Crystal & System & Method & Remark & Cu 2p3/2 core-level binding energy relative to E_F (calibrated against one experimental peak) [eV] & Cu 2p3/2 binding energy shift relative to the substrate peak [eV] & ΔBE_initial(Cu 2p3/2) vs. substrate peak [eV] & Relaxation contribution to the Cu 2p3/2 chemical shift with respect to the substrate peak [eV] \\
\hline
bare Cu(100) & surface Cu atom (bonded to 8 Cu, and to 2 Si of the adsorbate; 0.1 Å above the adsorbate-free surface's top heavy atom) beside reacted Si2H6 (split into 2 × SiH3 (on Cu)), coverage 0.99 per nm² & r2SCAN ΔSCF on r2SCAN+rVV10 geometries & its lab check passed, but had no case like this; other products may be lower & 933.20 & 0.40 & 0.43 & -0.03 \\